DFT results

At the SevenNet-l3i5 (machine-learned potential) level, neutral hydrogen in an interstitial position (Hᵢ) in NiAs-type nickel bismuthide (32-atom cell, Ni-rich) shows a defect formation energy of 0.28 eV.

According to MACE-MPA-0 (machine-learned potential), a neutral nitrogen-on-carbon antisite defect (NC) in Hf₂CN in R3̄m (28-atom cell, from the pure elements) has a defect formation energy of -1.70 eV.

At the GGA-PBE level, a neutral scandium interstitial (Scᵢ) in scandium monotelluride in P6₃/mmc (32-atom cell, Te-rich) shows a defect formation energy of 4.58 eV.

According to revPBE+D3, a neutral indium-on-aluminum antisite defect (InAl) in MgInAlO₄ in R3m (28-atom cell, from the pure elements) (remark: doubtful: it includes the strain energy of another functional's geometry) has a defect formation energy of 4.50 eV.